First-principles data

formula; space group; case; theory; remark; result; experiment
KNiCu5AlAs2; R3m; -; r2SCAN; -; "theoretical density 6.17 g/cc; decomposition energy (negative if stable) 13 meV atom⁻¹; cohesive energy per atom 3.71 eV/atom; DOS at E_F 0.25 per eV per atom"; -
SrMg2N2; P-3m1; (01-11) surface plane; r2SCAN; on (01−11), nearest to N and Sr; "r2SCAN E_act for H2_ads dissociation 0.04 eV; transition-state (TS) energy for H2 splitting at the r2SCAN level -0.02 eV"; -
Ga3Zr8Si5Te8; P-4m2; -; r2SCAN; -; "theoretical density 6.23 g/cc; decomposition energy (negative if stable) 47 meV atom⁻¹; cohesive energy per atom 4.82 eV/atom; DOS at E_F 0.31 per eV per atom"; -
Sr2AlSi2O6N; P-421m; -; an estimate of Ce³⁺'s light (r2SCAN+U ΔSCF and a learned potential's force constants, scaled to measurement); -; estimated E_em (Ce³⁺, 5d→4f) 3.62 eV; -
CePt4In; F-43m; -; r2SCAN; -; volume per atom 18.4 Å^3/atom; -
Mg2Ni3Pt; Cmcm; (010) surface plane; r2SCAN; -; work function Φ 4.08 eV; -
RhIrP; P42/mmc; -; r2SCAN; -; ΔH_f -0.66 eV/atom; -
K15Sc7Ir8O30; C2/m; -; the study of doping limits (r2SCAN, against HSE06's band edges); -; E_pin(p-type) − E_VBM -1.26 eV; -
MoCo2Zn; Fm-3m; -; r2SCAN; -; "maximum local magnetic moment 1.15 Bohr magnetons; magnetization 0.48 T; absolute spin polarisation at the Fermi level 72 %; energy advantage of parallel spin alignment over the best alternative arrangement 12 meV per magnetic atom"; -
FeGa2S4; I-4; -; r2SCAN; -; ΔH_f -0.74 eV/atom; -
SrPb2NdGaTi3O12; P21; -; r2SCAN; -; ΔH_f -2.86 eV/atom; -
NdB3C3; R-3c; -; r2SCAN; -; volume per atom 12.2 Å^3/atom; -
Yb4As3; I-43d; -; r2SCAN; -; "theoretical density 9.08 g/cc; decomposition energy (negative if stable) -63 meV atom⁻¹; cohesive energy per atom 3.89 eV/atom; DOS at E_F 2.10 per eV per atom"; density 8.977 g/cm³ (anti-Th3P4 type, X-ray diffraction)
ScAlTiO5; Pnma; (302) surface; r2SCAN; -; surface energy σ 1.18 J m-2; -
Ti2MoB6; P6/mmm; (11-21) surface plane, slab: large; BEEF-vdW, on RPBE's structures; -; "Cl adsorption energy (BEEF-vdW) -1.33 eV; ΔE_OH* (BEEF-vdW) -1.09 eV; difference in adsorption energies (Cl minus OH) at the BEEF-vdW level -0.24 eV"; -
CoOsAl2; Fm-3m; -; r2SCAN; -; "signed spin polarisation of the current (majority +, minority −) 0.00 %; smallest unscreened plasma frequency for any polarisation direction 5.33 eV; maximum plasma frequency over all directions 5.33 eV; ρλ 12.7 10⁻¹⁶ Ω m²; resistivity × electron MFP, best axis 12.7 10⁻¹⁶ Ω m²; (ρλ)_max (worst axis) 12.7 10⁻¹⁶ Ω m²"; -